Simulation summary

crystal, system, theory, remark, result
Si vacancy with added 2 H near the interface of Si₄O₅N₂ on Si(001), 3.4 Å on the silicon side of interface no. 1, HISS, one site in one model; a nearby site is lower; a lower state of another sort isn't counted; not checked against measurements, "binding energy of 2 H relative to free atoms (positive = bound), in charge state +2 before and after 6.48 eV; binding energy of 2 H relative to free atoms (positive = bound), in charge state +1 before and after 6.61 eV; binding energy of 2 H relative to free atoms (positive = bound), in charge state -1 before and after 6.61 eV; binding energy of 2 H relative to free atoms (positive = bound), in charge state -2 before and after 6.41 eV; energy to remove 2 H atoms to the free-atom limit, Fermi level at the top of the Si valence band 6.61 eV; dissociation energy into 2 free H atoms, Fermi level at the CBM of Si 6.61 eV"
a Si vacancy with added 2 H near the interface of nitrided SiO2 on 4H-SiC(11-20), 2.2 Å into the 4H-SiC from interface 1, DFT (r2SCAN), one site in one model; the defect moves or rebonds away from this site; includes a wider rearrangement of the stack; not checked against measurements, "binding energy of 2 H relative to free atoms (positive = bound), in charge state +2 before and after 6.29 eV; binding energy of 2 H relative to free atoms (positive = bound), in charge state +1 before and after 6.51 eV; binding energy (positive if bound) relative to 2 free H atoms (Fermi level at the VBM of 4H-SiC) 6.29 eV; binding energy (positive if bound) relative to 2 free H atoms (Fermi level at mid-gap of 4H-SiC) 8.05 eV"
"regular Si-Si bond + 2 H, near the SiO₂/Si₀.₇₅Ge₀.₂₅(001) interface (Si₀.₇₅Ge₀.₂₅ strained to Si)", "depth in Si₀.₇₅Ge₀.₂₅ = 1.5 Å, relative to interface 1", DFT (r2SCAN), one site in one model; not checked against measurements, "binding energy of 2 H relative to free atoms (positive = bound), in charge state +2 before and after 4.22 eV"
V_O–2H complex near the a-HfO₂/a-SiO₂ interface in model 2, distance from interface 1 into the amorphous HfO₂: 1.0 Å, hybrid DFT (HSE06), one site in one model; a lower structure may be missing; not checked against measurements, "binding energy of 2 H relative to free atoms (positive = bound), in charge state +2 before and after 4.92 eV"
complex of one nitrogen vacancy and 2 hydrogen atoms near the interface of Si₃N₄ on Si(001), distance from interface 1 into the amorphous Si₃N₄: 3.7 Å, hybrid DFT (HSE06), one site in one model; not checked against measurements, "binding energy of 2 H relative to free atoms (positive = bound), in charge state 0 before and after 4.06 eV"
V_N + 2H defect close to the Al₂SiO₅/GaN(0001) interface, "d = 1.5 Å into GaN, interface 1: Ga-polar GaN(0001)/Al₂SiO₅", DFT (r2SCAN), one site in one model; the defect moves or rebonds away from this site; its depth differs with its charge; not checked against measurements, "binding energy of 2 H relative to free atoms (positive = bound), in charge state +1 before and after 4.59 eV; energy to remove 2 H atoms to the free-atom limit, Fermi level at the bottom of the GaN conduction band 4.59 eV"
O vacancy with added 2 H near the interface of amorphous Al2O3 on ZnO(11-20), "depth in ZnO = 0.5 Å, relative to interface 1", HISS, one site in one model; not checked against measurements, "binding energy of 2 H relative to free atoms (positive = bound), in charge state +2 before and after 6.61 eV; binding energy of 2 H relative to free atoms (positive = bound), in charge state +1 before and after 3.68 eV; binding energy of 2 H relative to free atoms (positive = bound), in charge state 0 before and after 4.77 eV; energy to remove 2 H atoms to the free-atom limit, Fermi level at the bottom of the ZnO conduction band 5.21 eV"
complex of one nitrogen vacancy and 2 hydrogen atoms near the interface of SiO₂ on the polar surfaces of GaN, "d = 1.3 Å into GaN, interface 1: Ga-polar GaN(0001)/SiO₂", hybrid DFT (HSE06), one site in one model; the defect moves or rebonds away from this site; includes a wider rearrangement of the stack; an unsure charge correction; its depth differs with its charge; not checked against measurements, "binding energy relative to 2 atomic H (positive if bound), Fermi level at the center of the GaN bandgap 4.44 eV"
O vacancy with added 2 H near the interface of La-doped HfO2/SiO2 on Si(001), "depth 0.2 Å in the amorphous HfO₂, from interface 2 (the first interface between SiO₂ and HfO₂)", HISS, one site in one model; includes a wider rearrangement of the stack; a lower structure may be missing; the passivant doesn't stay bonded at the defect; its depth differs with its charge; not checked against measurements, "energy to remove 2 H atoms to the free-atom limit, Fermi level at the top of the Si valence band 5.13 eV"